Simulation summary

| Formula | Symmetry | System | Method | Remark | Work function [eV] |
|---|---|---|---|---|---|
| InBiS2 | - | (100) film, about 12 Å thick (on the ordered crystal's own axes) | HSE06 | doubtful | 4.52 |
| Zr6N5 | C2/m | (110) surface, 9.3 Å film | HISS | - | 3.29 |
| Pd$_4$Au$_3$(010) surface | #71 | t$_{film}$ = 9.9 Å | r²SCAN | - | 5.18 |
| Co6Ga5Al | Cmmm | (010) surface, 12.0 Å film | r²SCAN | - | 4.92 |
| Rh$_3$Sn(100) surface | #139 | t$_{film}$ = 4.0 Å | r²SCAN | - | 4.71 |
| Ag$_2$Sn | - | slab model of the (100) surface, with a thickness of about 7 Å | GGA-PBEsol | - | 4.34 |
| IrRh$_3$(111) surface | #221 | t$_{film}$ = 6.6 Å | optB88-vdW | - | 5.24 |
| Pd$_2$Ni$_2$Zn$_3$(100) surface | #166 | t$_{film}$ = 10.0 Å | GGA-PBEsol | - | 4.53 |
| V4MoIr5 | P4/mmm | (101) surface, 10.8 Å film | r²SCAN+SOC | - | 4.44 |
| Hf$_4$AuC$_2$P(11$\bar{2}$0) surface | #187 | t$_{film}$ = 8.3 Å | optPBE-vdW | - | 4.05 |
| Ti2Pt2Pd | P4/mbm | (100) surface, 3.6 Å film | HSE06 | - | 4.38 |
| Pt$_2$PdCu$_3$(110) surface | #123 | t$_{film}$ = 5.8 Å | HSE06 | - | 5.12 |